trigonal BiB2O4F in P3_2, no. 145 by r2SCAN meta-GGA → distance to the convex hull 0.0 meV atom⁻¹, energy of cohesion 5.73 eV atom⁻¹, density 6.17 g/cc, heat of formation with spin-orbit effects included -2.305 eV atom⁻¹